Calculated properties

According to DFT (PBEsol), monoclinic Bi₃Zn₂Ca₂Ba₂As (space group Cm) has a frequency of the highest optical mode at Γ in the computed cell of 211.4 cm-1 and a mixing enthalpy with respect to Cmc21 BaCaZnBi₂ and Cmc21 BaCaZnAs₂ of 26.2 meV per atom. At the MACE-MPA-0 (machine-learned potential) level, hexagonal Zr₂SrBaO₆ (space group P6̄m2) shows a frequency of the highest optical mode at Γ in the computed cell of 817.5 cm-1. According to DFT (PBEsol), zinc blende PbSe has a frequency of the highest optical mode at Γ in the computed cell of 135.6 cm-1. At the r2SCAN meta-GGA level, rhombohedral BiLa₆AsO₁₂ (space group R3̄) shows a frequency of the highest optical mode at Γ in the computed cell of 497.4 cm-1.